DFT results

According to transition-state theory on rev-vdW-DF2//r2SCAN+rVV10, the reaction Hf(NEtMe)4 → Hf(NEtMe)3* + NEtMe* (Hf(NEtMe)4 = tetrakis(ethylmethylamido)hafnium) at a full inhibitor layer of acetylacetone (enol) (bound by Hacac → C5H7O2* + ½ H2; 2.5 per nm²) on clean (0001) surface of ruthenium (1.57 nm² cell, gas at 10 Pa) (remark: not checked against measurements; the inhibitors move aside, over an unknown barrier; with estimated vibrations) has a log10 of the rate constant from the adsorbed state in s⁻¹ at 250 °C of -7.8.
According to PBEsol + Boltzmann transport with a constant mean free path, orthorhombic molybdenum nickel boride (r2SCAN structure, axes a < b < c) (remark: the same calculation in r2SCAN missed its lab check) has an ordinary RH (B ∥ a, B → 0, 295 K) of 3.20 ×10⁻¹⁰ m³/C, a weak-field ordinary Hall coefficient at 295 K with the magnetic field along the b axis of -5.04 ×10⁻¹⁰ m³/C, a low-field ordinary Hall coefficient RH at 295 K for B ∥ c of 2.66 ×10⁻¹⁰ m³/C and an orientationally averaged weak-field ordinary Hall coefficient at 295 K of 0.272 ×10⁻¹⁰ m³/C.
At the HSE level, hydrogen interstitial (H_i) in low-density amorphous InGaZnO4, density 5.53 g/cc (168-atom sample no. 7) (remark: a learned potential made the glass; not checked against measurements; the RPA puts such levels lower in energy) shows a (+1/-1) CTL below the CBM (minimum-energy site for each charge, hydridic H only at -1) of -0.54 eV and a thermodynamic (+1/-1) level measured downwards from the conduction band minimum, with the site optimized separately for each charge state of -0.24 eV.
At the PW6B95-D3(BJ)//ωB97X-D3(BJ) level, the gas-phase reaction Si(OCH3)3(CH2CH2CH3) + SiH3NHSiH3 → Si(OCH3)2(N(SiH3)2)(CH2CH2CH3) + CH3OH (second reactant: a molecular model of an imide bridge; surface modeled: silicon nitride) (remark: not checked against measurements) shows a ΔH‡(298 K) relative to separated reactants on the singlet surface of 121.1 kJ mol⁻¹.
At the ωB97M(2)//PBE0-D3(BJ) level, the gas-phase reaction ZrCl3 → ZrCl2 + Cl (remark: not checked against measurements; a ground state's spin is unsure) shows a reaction enthalpy ΔrH at T = 298 K of 511.5 kJ mol⁻¹.
According to r2SCAN on r2SCAN+rVV10 geometries, a surface Mo atom (bonded to O and 10 Mo, and to O of the adsorbate; 1.1 Å below the adsorbate-free surface's top heavy atom) beside intact adsorbed acetic acid on (110) surface of molybdenum with a 2×1 superstructure of oxygen in threefold hollows at half-monolayer coverage (coverage 0.89 per nm²) has a Bader atomic charge q(Mo) in the electronic ground state of 0.52 e and a Bader atomic charge q(Mo) in the core-hole final state, hole charge counted of 0.09 e.
According to r2SCAN+rVV10, an unsupported 5-cation-layer Hf0.5Zr0.5O2 (100) slab cleaved from the tetragonal P42/nmc phase (indexed on a 3.6 × 3.6 × 5.2 Å cell, Hf and Zr in alternate planes, bare) (remark: not checked against measurements) has a surface energy per unit area (mean of both faces) of 1.90 J/m^2, a ΔE vs. bulk monoclinic (P21/c) of 972.9 meV per cation, an energy of the parent bulk crystal relative to the bulk monoclinic (P21/c) phase of 94.5 meV per cation and a vacuum-level difference ΔE_vac between the two sides (absolute value) of 0.00 eV.
At the rev-vdW-DF2 level, RuCp2 adsorbed on Al-terminated RuAl(100) precovered with 22.3 Ru per nm² (1.61 nm² cell) (remark: it may split as it lands; the search may have missed a lower arrangement of the layer) shows a sum of net atomic Bader charges over the adsorbate of -0.87 e, an adsorption-induced work function change of -0.85 eV and a top harmonic vibrational frequency of the adsorbed species of 3080 cm-1.
At the r2SCAN+rVV10 + transition-state theory with a kT/h prefactor level, a Si dangling bond (backed by two O and one Si) near the interface of SiO2 on Si(001) (model 2) (0.9 Å into the amorphous SiO2 from interface 1, total charge 0, reaction: Si• + HF → Si-F + H) (remark: one path at one site in one model; a route with other bond changes is lower; the released atom ends up bonded, not free; an end point may not be fully relaxed; more than one step, with one saddle converged; not checked against measurements) shows a lg(kf/s⁻¹), ZPE-corrected, at 125 °C of 3.3 and a lg(kf/s⁻¹), ZPE-corrected, at 400 °C of 7.5.
According to DFT-LDA, polar orthorhombic HfO2 whose cation sites are 12.5% Al and 6.25% Si, with 3.12% of the O sites vacant to compensate (stress-free, one quasi-random Hf26Al4Si2O62 cell, single domain, axis 1 the long one and 3 along the polarization as counted from fluorite) (remark: not checked against measurements) has an e33 of -1.71 C m⁻², an e31 of 0.28 C m⁻², an e32 of -1.56 C m⁻², an e15 of -0.06 C m⁻² and an e24 of 1.29 C m⁻².
According to r2SCAN ΔSCF, a niobium substitutional on silicon in α-quartz silica (space group P3221) (charge +1, atom: Si with 4 O at 1.60 to 1.66 Å, 3.3 Å from the defect) (remark: such values missed their lab check; the frozen core may make Si's shifts 10 to 20% too large) has a ΔBE(Si 2p) vs. defect-free bulk of 0.88 eV, a Si 2p BE shift due to initial-state effects, relative to the perfect lattice of 1.02 eV and a ΔEB(Si 2p) due to final-state effects (vs. the pristine host) of -0.14 eV.
According to r2SCAN + T-matrix and Boltzmann transport, a titanium substitutional on carbon in 4H-silicon carbide (4H polytype, hexagonal (h) C site, charge +2, Ti relaxed off the site, like an interstitial beside a vacancy, no free-carrier scattering, 1e20 defects/cm³) (remark: this method missed its lab check on dopants that give free carriers; the defect's scattering is probably a little low) has an average rate of phonon scattering by defects at 2 THz of 0.60 ns⁻¹, an average rate of phonon scattering by defects at 3 THz of 4.1 ns⁻¹, an average rate of phonon scattering by defects at 4 THz of 28 ns⁻¹, an average rate of phonon scattering by defects at 6 THz of 120 ns⁻¹, an average rate of phonon scattering by defects at 8 THz of 250 ns⁻¹ and an average rate of phonon scattering by defects at 12 THz of 200 ns⁻¹.
According to r2SCAN+rVV10, ZnO with 66.7% cation-site Mg doping in the layered-hexagonal (h-BN-type) phase, layers held planar (clamped to the wurtzite phase's (0001) plane at +1% biaxial strain, one quasi-random Mg32Zn16O48 cell) has an average Bader charge of Mg of 1.74 e, an average Bader charge of Zn of 1.29 e and an average Bader charge of O of -1.59 e.
According to ωB97M-V//ωB97X-D3(BJ), the gas-phase dissociative ionization e⁻ + MgH(tBu) → Mg(tBu)⁺ + H + 2 e⁻ (remark: not checked against measurements) has a thermodynamic threshold energy at 0 K of 9.11 eV.
At the r2SCAN (VASP) level, C on Ga's site at the coherent twin boundary on (111) in GaAs (space group F-43m) (a rotation twin, charge +1) shows a Q_Bader(C), site nearest the fault plane of -0.8 e, a minimum C–As separation for the site nearest the fault plane of 2.112 Å, a C off-site displacement (site nearest the fault plane) of 0.02 Å, a Bader charge of C far from the fault of -0.8 e, a distance from C to its nearest As neighbor in the bulk-like region far from the fault of 2.112 Å and an off-center displacement of C far from the fault of 0.00 Å.
According to harmonic transition-state theory on rev-vdW-DF2, CH2N* → CH2* + N* on Si-terminated TiSi(210) (b < c < a) (remark: this method missed its lab check on barriers) has a log10 k_fwd (s⁻¹) at 200 °C of -2.6, a log10 k_fwd (s⁻¹) at 300 °C of 0.2, a log10 k_fwd (s⁻¹) at 400 °C of 2.1 and a log10 of the reverse reaction rate per site in s⁻¹ at unit coverages and 300 °C of -3.8.
At the HSE06 on r2SCAN geometries level, a Zn atom (bonded to 4 O; 3.47 Å from the defect) at an O vacancy holding one H (charge -1; as H on metal; the missing O was bonded to 1 In, 1 Ga and 2 Zn; nearest metals Ga at 1.7 Å, Zn at 2.1 Å, In at 2.5 Å, Zn at 2.9 Å and Zn at 3.5 Å) in In-Ga-Zn oxide (amorphous, 4:2:3 metal atomic ratio) (remark: such values missed their lab check; a learned potential made the glass; it may ionize in a larger cell; metals trap two of the electrons, and in HSE06 such forms are almost never as stable as charge +1; the sign means little, as η is near 1) shows a ⁶⁷Zn quadrupole coupling C_Q (eQV_zz/h) of 5.4 MHz.
At the r2SCAN+rVV10//rev-vdW-DF2 level, the reaction Co(iPr-dad)2(g) + 2 SiH4(g) → CoSi2(s) + 4 CH3CHCH2(g) + 4 HCN(g) + 6 H2(g) (iPr-dad: 1,4-diisopropyl-1,4-diazabutadiene) (remark: this method missed its lab check, putting depositions too far uphill) shows an electronic contribution to the reaction energy of 7.53 eV, a ΔrG at 200 °C, pi = 1 bar for every gas of -1.63 eV, a ΔrG at 300 °C, pi = 1 bar for every gas of -3.29 eV and a ΔrG at 400 °C, pi = 1 bar for every gas of -4.95 eV.
According to transition-state theory on rev-vdW-DF2//r2SCAN+rVV10, (cyclopentadienyl)tris(dimethylamido)hafnium adsorbed on a full inhibitor layer of N,N-dimethylaniline (bound by PhNMe2 → C8H10N* + ½ H2; 2.0 per nm²), less one molecule per cell, on clean (110) surface of tungsten (1.48 nm² cell) (remark: not checked against measurements; with estimated vibrations) has an Arrhenius activation energy for molecular desorption (250 °C) of 1.86 eV, a log10[k_des,mol (s⁻¹)] at 150 °C of 1.8, a log10[k_des,mol (s⁻¹)] at 250 °C of 6.0 and a log10[k_des,mol (s⁻¹)] at 350 °C of 8.9.
According to DD-r2SCAN, the zinc–vacancy pair (Vac_Si–Zn_Si) in diamond cubic silicon (space group Fd-3m) (net spin 0 μB at charge 0 and 1 μB at charge -1) (remark: it has rearranged away from the named sites) has a mass-weighted structural difference ΔQ = (Σ mi ΔR_i²)^½ between charge states 0 and -1 of 0.83 amu^½ Å and a maximum ionic displacement between the 0 and -1 charge states of 0.04 Å.
According to ωB97M-V/SMD//B3LYP-D4 with no outer waters, [HfCl2(H2O)5]²⁺ in aqueous solution (distorted pentagonal bipyramidal, singlet) has a smallest Wiberg bond order among the Hf–Cl bonds of 0.81, a highest hafnium–chlorine Wiberg bond order of 0.91, a lowest Wiberg index between hafnium and an aqua ligand of 0.36 and a largest Wiberg index between hafnium and any aqua ligand of 0.45.
According to r²SCAN, a Zn atom (bonded to 4 O at 1.93 to 2.10 Å) in amorphous oxide of In and Zn in the atomic ratio 1:1 (defect-free, quenched sample 1) (remark: such values missed their lab check; a learned potential made the glass) has a ⁶⁷Zn quadrupole coupling C_Q (eQV_zz/h) of 24.8 MHz and an asymmetry parameter η of the electric field gradient tensor of 0.81.
According to transition-state theory on r2SCAN+rVV10, the reaction Si(nPr)(OMe)3 → Si(nPr)(OMe)2* + OMe* (Si(nPr)(OMe)3 = trimethoxy(propyl)silane) on clean TiN(100) surface (1.16 nm² cell, gas at 10 Pa) (remark: this method missed its lab check on sticking probabilities; crowded by its periodic images) has an Arrhenius parameter Ea for the rate constant from the adsorbed state at 250 °C of 0.93 eV, a log10(ν / s⁻¹) of the reaction out of the adsorbed state at 250 °C of 13.8, a log10 of the rate constant from the adsorbed state in s⁻¹ at 250 °C of 4.8, a log10 of the rate constant of the reverse reaction in s⁻¹ at 250 °C of 6.0 and a log10 of the one-way (forward) rate per site in s⁻¹ at 250 °C, with no reverse reaction of 4.1.
According to PBE0-D3(BJ)//ωB97X-D3(BJ), the reactant complex (RC) of Al(CH3)3(g) + Si(OH)2(OSiH3)2(g) → Al(OSi(OH)(OSiH3)2)(CH3)2(g) + CH4(g) (singlet; second reactant: a molecular model of a geminal silanol; surface modeled: silica) (remark: not checked against measurements) has an enthalpy relative to the separated reactants at 298 K of -78.4 kJ mol⁻¹.
At the HSE06 (relaxed in HSE06) level, H interstitial in amorphous In-Ga-O (In:Ga = 1:2) (remark: a learned potential made the glass; not checked against measurements; in r2SCAN it would probably ionise first at some sites) shows a spread (1σ) over sites in the smallest single-hop diffusion barrier of H among the cations, charge state -1 of 0.36 eV.
At the optB88-vdW//rev-vdW-DF2 level, the reaction cyclo[C(CH2CH3)(O)CHCHCHCH]* → CH3CH2C(O)CHCHCHCH* on Rh(111) (remark: not checked against measurements) shows a ΔE_rxn (species adsorbed separately) of -0.40 eV.
At the HSE06+rVV10 on r2SCAN+rVV10 geometries level, one Bi atom on free-standing monolayer GaSe with one Se vacancy in the upper face (remark: not checked against measurements; may not be converged) shows a crossing barrier from the upper face to the lower face, with the landed adatom as initial state of 3.77 eV and an energy barrier for penetration through the sheet from below, measured from the landing site of 1.01 eV.
According to r²SCAN, Cu3Sn (space group P63/mmc) (remark: not checked against measurements) has a square of the intraband plasma energy along the a axis of 54.2 eV² and a c-axis Drude plasma energy squared of 54.3 eV².
At the HSE06 (relaxed in HSE06) level, oxygen vacancy in amorphous indium–gallium–zinc oxide (In:Ga:Zn atomic ratio 1:3:2) (168-atom sample no. 1, Fermi level at the conduction band minimum, against ½O2) (remark: a learned potential made the glass; not checked against measurements) shows an E_form (q = 0, most stable site) of 2.85 eV.
At the r2SCAN+rVV10 level, the reaction H* + H* → H2(g) (recombinative desorption) at the two atoms of one dimer (Ge-H and Ge-H) on H-covered Si(001)-2×1, with its top three layers of Ge (2.36 nm² cell) (remark: other bonds change too; the surface rearranged as it relaxed) shows a ZPVE correction to the activation barrier of -0.12 eV and a zero-point energy correction to the reaction energy to the separated products of -0.14 eV.
According to binary-encounter-Bethe (BEB) theory on Hartree-Fock orbitals with an ωB97M-V threshold, gaseous OsO (name: osmium monoxide) (remark: not checked against measurements; its ionization threshold is unsure; Hartree-Fock's electronic state may differ from DFT's; a ground state's spin is unsure; spin-contaminated; lacks the spin-orbit correction) has a σ_ion (total, electron impact, 70 eV) of 6.90 Å², a σ_ion (total, electron impact, 100 eV) of 6.78 Å², a σ_ion (total, electron impact, 200 eV) of 5.55 Å², a σ_ion (total, electron impact, 500 eV) of 3.37 Å² and a σ_ion (total, electron impact, 1000 eV) of 2.07 Å².
At the PBEsol + non-self-consistent spin-orbit coupling on rescaled r2SCAN geometries level, a freestanding 1.11 nm thick membrane with (0001) surface orientation, made of molybdenum phosphide (space group P-6m2) (7 atomic layers, both faces P-terminated, 300 K, current along [11-20]) (remark: not checked against measurements; very sensitive to the Fermi level) shows a ballistic conductance per unit width of 4.05 G₀/nm, a ballistic electrical conductance divided by cross-section area of 0.284 ×10¹⁵ S/m², a conductance per unit cross section relative to bulk in the ballistic limit of 0.452 and an electrical conductivity normalized to the bulk value for the same constant relaxation time of 0.239.